When WCo4Al (P-3m1) is calculated with HISS, the calculated electronic band gap is 0.00 eV. When Cd4HgSeTe4 (I-4) is calculated with SevenNet-l3i5 (machine-learned potential), the Hill shear modulus is 12.28 GPa, the Young's modulus E in the Hill approximation is 33.04 GPa, the single-crystal elastic constant C11 is 48.87 GPa, the single-crystal elastic constant C12 is 27.04 GPa, the single-crystal elastic constant C13 is 31.05 GPa and the single-crystal elastic constant C33 is 45.32 GPa. We ran OFR2 on an As$_{\mathrm{N}}$ center (site 2 of 2) in MgSc$_3$N (P1, No. 1) (1/6 substitution) (remark: doubtful: it includes the strain energy of another functional's geometry) and found that its energy of substitution is 2.99 eV. When HfNbCSn(11$\bar{2}$0) surface (P$\bar{3}$m1, No. 164) (6.5 Å thick) is calculated with r²SCAN, the D(E) averaged from about 0.2 eV below to about 0.2 eV above E$_F$ is 0.614 states/eV per atom. We ran HSE06 on ZrV4IrGa2 (I4/mmm) (remark: doubtful: it includes the strain energy of another functional's geometry) and found that its ΔE$_f$ is -0.18 eV per atom. We ran HSE06 on a neutral H$_{\mathrm{i}}$ center in Al$_5$AsSb$_4$ (I$\bar{4}$, No. 82) (40-atom supercell, referenced to the pure elements) (remark: doubtful: it includes the strain energy of another functional's geometry) and found that its energy of formation is 1.80 eV. When CsKNH5 (Cm) is calculated with LDA (remark: doubtful: the cell and its end members may not have kept one structure), the formation energy referenced to the Cm phases of Cs$_2$NH$_5$ and K$_2$NH$_5$ is 5.650 meV atom⁻¹. We ran GGA-PBEsol on an In$_{\mathrm{Sn}}$ center (site 1 of 3) in Pb$_4$Sn$_3$S$_5$Se$_2$ (Cm, No. 8) (1/9 substitution) and found that its energy of substitution is 0.28 eV. We ran HSE12 on LaCoNiP$_2$ (I$\bar{4}$m2, No. 119) and found that its D(E) averaged from about 0.2 eV below to about 0.2 eV above E$_F$ is 0.299 states/eV per atom, its near-E$_F$ spin polarization is 1.97 % and its largest local spin magnetic moment μ$_{spin}$ is 1.792 Bohr magnetons. When Gd substituting for Ti in C54 TiSi2 (Fddd) (1 in 12) is calculated with GGA-PBEsol, the lattice parameter a is 4.808 Å, the lattice parameter b is 8.253 Å, the c-axis length is 8.601 Å, the mean dopant-site bond length (CN = 10) is 2.782 Å and the ΔV$_{atom}$/V$_{atom}$ is 3.169 %. When Hf$_2$Pt$_2$S$_3$Se$_5$ (P3m1, No. 156) is calculated with LDA, the calculated electronic gap between occupied and empty levels is 0.130 eV. When an In$_{\mathrm{Sn}}$ center (site 2 of 2) in ZrTaSn$_2$S$_8$ (P2/m, No. 10) (1/4 substitution) is calculated with MACE-MPA-0 (machine-learned potential) (remark: doubtful: it includes the strain energy of another functional's geometry), the energy of substitution is 0.33 eV. When Ge substituting for B in RbZn2BO3Cl2 (R32) (1 in 4) is calculated with HSE06, the calculated electronic gap between occupied and empty levels is 2.235 eV, the total spin magnetic moment of the cell is 1 Bohr magnetons and the largest local spin magnetic moment μ$_{spin}$ is 0.129 Bohr magnetons. When skutterudite EuFe$_4$Sb$_{12}$ is calculated with GGA-PBEsol (remark: not the ground state; doubtful: the run may have ended in a false, metastable or unconverged electronic or spin state), the D(E) averaged from about 0.4 eV below to about 0.4 eV above E$_F$ is 1.097 states/eV per atom and the near-E$_F$ spin polarization is 9.47 %. We ran r²SCAN on MgSnPAs (Cc) and found that its volume per atom is 26.2 A^3/atom. We ran DD-RSH-CAM on a neutral O vacancy (6-fold site) in Cs2ZrO3 (Cmcm) (36-atom cell) and found that its calculated widest band gap in the vicinity of the Fermi level is 4.222 eV and its calculated electronic gap between occupied and empty levels is 2.910 eV. When HfPd$_8$Al$_2$(001) surface (Immm, No. 71) (6.1 Å thick) is calculated with HSE06, the calculated electronic band gap is 0.00 eV. When an As$_{\mathrm{Co}}$ center in β-CoGa (1/16 substitution) is calculated with MS-PBEl (remark: doubtful: it includes the strain energy of another functional's geometry), the energy of substitution is 2.19 eV. We ran MACE-MPA-0+D3(BJ) (machine-learned potential) on a Cd$_{\mathrm{Al}}$ center in LiCuAl$_2$Se$_4$ (I$\bar{4}$2m, No. 121) (1/8 substitution) and found that its energy of substitution is 1.21 eV. When a (10$\bar{1}$0) thin film of Mg$_2$Ir$_3$Sb (approximately 8 Å thick, indexed in the ordered unit cell, with In on the outermost Mg sites) is calculated with LDA, the vacuum work function is 4.79 eV. We ran MACE-MPA-0 (machine-learned potential) on a W$_{\mathrm{Mo}}$ center in MoAl$_5$ (P6$_3$22, No. 182) (1/6 substitution) and found that its energy of substitution is 0.53 eV. We ran r²SCAN on Mn$_2$TiS$_4$(110) surface (C2/m, No. 12) (9.4 Å thick) and found that its magnetization M is 1.20 Bohr magnetons per atom. We ran HSE06 on Cs$_2$Tl$_3$Br$_5$ (C2/m, No. 12) and found that its calculated widest band gap in the vicinity of the Fermi level is 3.709 eV and its calculated electronic gap between occupied and empty levels is 3.709 eV. When FePt$_4$Ni$_3$ (I4/mmm, No. 139) is calculated with HSEsol, the D(E) averaged from about 0.2 eV below to about 0.2 eV above E$_F$ is 0.249 states/eV per atom, the near-E$_F$ spin polarization is -17.13 % and the largest local spin magnetic moment μ$_{spin}$ is 3.688 Bohr magnetons.